Calculated properties

CuAg3Hg2Si2S8 (space group P1) by PBEsol => me* 0.14 m₀
Zr₄Rh₄SbAs₃ (space group P-43m, No. 215), -0.75% uniaxial strain along [001] by HSE06 (remark: doubtful) => me* 0.32 m₀
Ba₂BiBr (space group R-3m, No. 166) by PBEsol => me* 0.36 m₀
AlGa₃O₆ (space group R3, No. 146), +2% biaxial strain in the (0001) plane by r2SCAN => me* 0.28 m₀